First-principles data

| compound | space group | functional | remark | result | observed |
|---|---|---|---|---|---|
| B₂Be₃C | Pnma | the RPA on formation and cohesion (on r2SCAN's orbitals) | - | RPA-calculated E_form -0.10 eV atom⁻¹; E_coh (RPA) 4.75 eV atom⁻¹ | - |
| SnS3 | P21/m | the RPA on formation and cohesion (on r2SCAN's orbitals) | from white Sn | RPA-calculated E_form -0.37 eV atom⁻¹ | - |
| Be₁₂Mo | I4/mmm | the RPA on formation and cohesion (on r2SCAN's orbitals) | - | RPA-calculated E_form -0.12 eV atom⁻¹; E_coh (RPA) 3.56 eV atom⁻¹ | - |
| LiS₄ScZn₂ | P3m1 | the RPA on formation and cohesion (on r2SCAN's orbitals) | - | RPA-calculated E_form -1.49 eV atom⁻¹; E_coh (RPA) 3.81 eV atom⁻¹ | - |
| Mn₃Si | Fm3̄m | the RPA on formation and cohesion (on r2SCAN's orbitals) | from α-Mn | RPA-calculated E_form -0.29 eV atom⁻¹ | formation enthalpy = -0.356 eV/atom (298 K) |
| Ru₇Si₈ | R3 | the RPA on formation and cohesion (on r2SCAN's orbitals) | - | RPA-calculated E_form -0.51 eV atom⁻¹; E_coh (RPA) 5.96 eV atom⁻¹ | - |
| Si4ON5H | Cm | the RPA on formation and cohesion (on r2SCAN's orbitals) | - | RPA-calculated E_form -1.35 eV atom⁻¹; E_coh (RPA) 5.57 eV atom⁻¹ | - |
| B₂BeO₄ | P2₁/m | the RPA on formation and cohesion (on r2SCAN's orbitals) | - | RPA-calculated E_form -2.74 eV atom⁻¹; E_coh (RPA) 6.19 eV atom⁻¹ | - |